Crystal & System & Functional & Remark & Result \\
\hline
amorphous-phase In$_2$O$_3$ & hydroxyl's O at interstitial H (charge +1) & r2SCAN with half a core hole & such values missed their lab check; a learned potential made the glass; some sites aren't minima in HSE06; some sites include a lasting rearrangement of the glass & E$_{centroid}$ (O K-edge XAS, 528–548 eV, 1 eV broadening, calibrated to expt. ZnO peak, avg. of 16 sites) 539.72 eV; normalized first moment of the O K-edge XAS over 528–548 eV (1 eV broadening, energy axis aligned to the experimental ZnO peak, lowest of 16 sites) 539.02 eV; highest O K-edge XAS centroid among 16 sites (528–548 eV window, 1 eV broadening, aligned to the experimental peak of ZnO) 540.37 eV; 1-sigma spread of the intensity-weighted mean energy of the O K-edge absorption over 16 sites 0.31 eV; E$_{centroid}$ (O K-edge XAS, 528–548 eV, 1 eV broadening, calibrated to expt. ZnO peak, avg. of the 4 sites bonded to 2 In) 539.50 eV; E$_{centroid}$ (O K-edge XAS, 528–548 eV, 1 eV broadening, calibrated to expt. ZnO peak, avg. of the 11 sites bonded to 3 In) 539.79 eV \\
amorphous 1:3:2 indium-gallium-zinc oxide & random O atom, without defects & LAK with a full core hole on r2SCAN geometries & such values missed their lab check; a learned potential made the glass & center of gravity of the O K-edge absorption between 528 and 548 eV, averaged over the 8 sites with 2 Ga and 1 Zn nearest neighbors (1 eV broadening, calibrated against the experimental ZnO peak) 538.67 eV; E$_{centroid}$ (O K-edge XAS, 528–548 eV, 1 eV broadening, calibrated to expt. ZnO peak, avg. of the 6 sites bonded to 3 Ga) 538.75 eV; center of gravity of the O K-edge absorption between 528 and 548 eV, averaged over the 3 sites with 2 In and 1 Ga nearest neighbors (1 eV broadening, calibrated against the experimental ZnO peak) 538.26 eV; 3-site mean of the normalised first moment M$_1$/M$_0$ of the O K-edge XAS for absorbers bonded to 1 In, 1 Ga and 1 Zn (528–548 eV integration window, 1 eV broadening, calibrated against the measured ZnO peak) 538.75 eV \\
amorphous 10:1:1 indium-gallium-zinc oxide & O atom (of those within 4 Å) whose 1s level changes most at an O vacancy (charge 0) & LAK with a full core hole on r2SCAN geometries & such values missed their lab check; a learned potential made the glass; most sites may ionize in a larger cell; some sites include a lasting rearrangement of the glass & E$_{centroid}$ (O K-edge XAS, 528–548 eV, 1 eV broadening, calibrated to expt. ZnO peak, avg. of 14 sites) 538.19 eV; normalized first moment of the O K-edge XAS over 528–548 eV (1 eV broadening, energy axis aligned to the experimental ZnO peak, lowest of 14 sites) 537.98 eV; highest O K-edge XAS centroid among 14 sites (528–548 eV window, 1 eV broadening, aligned to the experimental peak of ZnO) 538.55 eV; 1-sigma spread of the intensity-weighted mean energy of the O K-edge absorption over 14 sites 0.18 eV; center of gravity of the O K-edge absorption between 528 and 548 eV, averaged over the 3 sites with 2 In and 1 Ga nearest neighbors (1 eV broadening, calibrated against the experimental ZnO peak) 538.32 eV; E$_{centroid}$ (O K-edge XAS, 528–548 eV, 1 eV broadening, calibrated to expt. ZnO peak, avg. of the 5 sites bonded to 4 In) 538.09 eV \\
amorphous In-Ga mixed oxide with a molar In-to-Ga ratio of 1:1 & hydroxyl's O at interstitial H (charge +1) & LAK with a full core hole on r2SCAN geometries & such values missed their lab check; a learned potential made the glass; some sites include a lasting rearrangement of the glass & E$_{centroid}$ (O K-edge XAS, 528–548 eV, 1 eV broadening, calibrated to expt. ZnO peak, avg. of the 3 sites bonded to 2 In) 539.35 eV; center of gravity of the O K-edge absorption between 528 and 548 eV, averaged over the 5 sites with 2 In and 1 Ga nearest neighbors (1 eV broadening, calibrated against the experimental ZnO peak) 539.62 eV; E$_{centroid}$ (O K-edge XAS, 528–548 eV, 1 eV broadening, calibrated to expt. ZnO peak, avg. of the 3 sites bonded to 3 In) 539.03 eV; center of gravity of the O K-edge absorption between 528 and 548 eV, averaged over the 4 sites with 1 In and 1 Ga nearest neighbors (1 eV broadening, calibrated against the experimental ZnO peak) 539.70 eV; average defect-induced shift in the oxygen K-edge absorption onset over 16 sites, each referenced to the same atom without the defect 1.98 eV; change in onset energy of an atom's O K-edge absorption on introducing the defect, lowest of 16 sites 1.27 eV \\
InGaZnO$_4$ (amorphous, quench rate = 270 K/ps) & O atom (of those within 4 Å) whose 1s level changes most at an O vacancy (charge 0) & LAK with a full core hole on r2SCAN geometries & such values missed their lab check; a learned potential made the glass; some sites aren't minima in HSE06; some sites include a lasting rearrangement of the glass & highest O K-edge XAS centroid among 16 sites (528–548 eV window, 1 eV broadening, aligned to the experimental peak of ZnO) 538.85 eV; 1-sigma spread of the intensity-weighted mean energy of the O K-edge absorption over 16 sites 0.20 eV; average defect-induced shift in the oxygen K-edge absorption onset over 16 sites, each referenced to the same atom without the defect -0.41 eV; change in onset energy of an atom's O K-edge absorption on introducing the defect, lowest of 16 sites -1.03 eV; maximum signed shift among 16 sites of the O K-edge NEXAFS onset from that of the same atom in the defect-free cell 0.00 eV; spread (1 s.d.) of the X-ray absorption onset shift at the oxygen K edge among 16 sites 0.28 eV \\
amorphous In-Zn mixed oxide with a molar In-to-Zn ratio of 1:1 & O atom (of those within 4 Å) whose 1s level changes most at an O vacancy (charge 0) & r2SCAN with a full core hole & such values missed their lab check; a learned potential made the glass; some sites may ionize in a larger cell; some sites aren't minima in HSE06; some sites include a lasting rearrangement of the glass & E$_{centroid}$ (O K-edge XAS, 528–548 eV, 1 eV broadening, calibrated to expt. ZnO peak, avg. of 15 sites) 538.35 eV; normalized first moment of the O K-edge XAS over 528–548 eV (1 eV broadening, energy axis aligned to the experimental ZnO peak, lowest of 15 sites) 537.92 eV; highest O K-edge XAS centroid among 15 sites (528–548 eV window, 1 eV broadening, aligned to the experimental peak of ZnO) 538.79 eV; 1-sigma spread of the intensity-weighted mean energy of the O K-edge absorption over 15 sites 0.22 eV; center of gravity of the O K-edge absorption between 528 and 548 eV, averaged over the 5 sites with 2 In and 2 Zn nearest neighbors (1 eV broadening, calibrated against the experimental ZnO peak) 538.36 eV; center of gravity of the O K-edge absorption between 528 and 548 eV, averaged over the 5 sites with 1 In and 3 Zn nearest neighbors (1 eV broadening, calibrated against the experimental ZnO peak) 538.46 eV \\
amorphous 4:2:3 indium-gallium-zinc oxide & O atom (of those within 4 Å) whose 1s level changes most at an O vacancy (charge 0) & LAK with a full core hole on r2SCAN geometries & such values missed their lab check; a learned potential made the glass; some sites may ionize in a larger cell; some sites include a lasting rearrangement of the glass & highest O K-edge XAS centroid among 15 sites (528–548 eV window, 1 eV broadening, aligned to the experimental peak of ZnO) 538.96 eV; 1-sigma spread of the intensity-weighted mean energy of the O K-edge absorption over 15 sites 0.25 eV; average defect-induced shift in the oxygen K-edge absorption onset over 15 sites, each referenced to the same atom without the defect -0.32 eV; change in onset energy of an atom's O K-edge absorption on introducing the defect, lowest of 15 sites -1.00 eV; maximum signed shift among 15 sites of the O K-edge NEXAFS onset from that of the same atom in the defect-free cell 0.17 eV; spread (1 s.d.) of the X-ray absorption onset shift at the oxygen K edge among 15 sites 0.27 eV \\
amorphous 1:1:4 indium-gallium-zinc oxide & O atom (of those within 4 Å) whose 1s level changes most at an O vacancy (charge 0) & r2SCAN with a full core hole & such values missed their lab check; a learned potential made the glass; some sites may ionize in a larger cell; some sites include a lasting rearrangement of the glass & E$_{centroid}$ (O K-edge XAS, 528–548 eV, 1 eV broadening, calibrated to expt. ZnO peak, avg. of 16 sites) 538.55 eV; normalized first moment of the O K-edge XAS over 528–548 eV (1 eV broadening, energy axis aligned to the experimental ZnO peak, lowest of 16 sites) 537.85 eV; highest O K-edge XAS centroid among 16 sites (528–548 eV window, 1 eV broadening, aligned to the experimental peak of ZnO) 538.83 eV; 1-sigma spread of the intensity-weighted mean energy of the O K-edge absorption over 16 sites 0.26 eV; center of gravity of the O K-edge absorption between 528 and 548 eV, averaged over the 4 sites with 1 Ga and 3 Zn nearest neighbors (1 eV broadening, calibrated against the experimental ZnO peak) 538.54 eV; E$_{centroid}$ (O K-edge XAS, 528–548 eV, 1 eV broadening, calibrated to expt. ZnO peak, avg. of the 4 sites bonded to 4 Zn) 538.52 eV \\